## Al₅ZnSc₆ (space group Cmmm)
r2SCAN results
bulk modulus: 82 GPa